{"formula": "H/Ru(0001) (1 ML, fcc hollow)", "case": "surface Ru atom (bonded to 2 H and 9 Ru; level with the adsorbate-free surface's top heavy atom) beside reacted Sn(NMe2)4 (split into C6H18N3Sn (on Ru) and C2H7N (with H from the slab, with no bond to the surface)), θ = 0.99 nm⁻²", "xc": "RPBE ΔSCF on r²SCAN+rVV10 geometries", "remark": "its lab check passed, but had no case like this; other products may be lower", "ruthenium 3d5/2 electron binding energy below the Fermi level after calibration against a single experimental peak [eV]": 279.71, "Ru 3d5/2 binding energy shift relative to the substrate peak [eV]": -0.28}